First-principles data

Cd6ZnSe7 (R3m) / PET-OMat-S (machine-learned potential) / incompressibility: 45 GPa
ordered Zr₀.₅Ti₀.₅PtSi (#115), (001)-plane biaxial strain: -3% / sX-LDA / calculated band gap: 1.1 eV
γ-Ge3N4 (Fd-3m) / r²SCAN+D3(BJ) / static εr: 15; vs lab value: Ge3N4 (phase not stated): static permittivity = 6.5 (film)
C1 Ge3 Si6 Sn2 (#5), (001)-plane biaxial strain: +0.8% / SevenNet-0 (machine-learned potential) / E_strain: 0.869 meV/atom / mean in-plane stress (negative in compression): 0.853 GPa